Simulation summary

Task: estimate the PET-OMAD-S (machine-learned potential) result for a two-dimensional crystal of Sn2ZnO3 (both in-plane lattice constants changed by +2%).
Answer: E_strain 5.534 meV atom⁻¹ and mean in-plane 2D stress (positive = tensile) 1.204 N/m

Q: What does PBE+SOC give for a two-dimensional crystal of gallium(II) sulfide (uniaxially strained in-plane by +1.5%, normal to a shortest lattice vector)?
A: The valence band maximum below the vacuum level is 6.2 eV.